{"compound": "SnGe5Si10", "space_group": "P1", "method": "PET-OMAD-S (machine-learned potential)", "shear modulus (Hill average) [GPa]": 43.37, "Young's modulus (Hill average) [GPa]": 109.4, "highest zone-centre vibration of the computed cell [cm⁻¹]": 483.2, "energy of mixing from Sn3Si5 and Ge3Si5 in the Cm structure [meV/atom]": 9.985, "Poisson's ratio (Hill average)": 0.261, "Vickers hardness (empirical estimate) [GPa]": 6.549}